DFT results

Compound, Symmetry, Method, Remark, Calculated bandgap [eV]
Cl2NbSe2, P-1, evGW0, -, 2.34
S16SbTe7, R-3m, HSE06+D3, -, 0.00
AsSb3Te6, Cm, HSE06, -, 0.53
BiO4Sc, P2/c, evGW0, -, 3.17
BiHoSe3, R3m, r2SCAN+rVV10, 4f levels left out, 1.37
GeMgS4Zn, I-4, HSE06, -, 3.53
double perovskite BiLaO6Sr2, -, r2SCAN, -, 2.48
AsHNa4O5, Pnma, HSE06, -, 5.53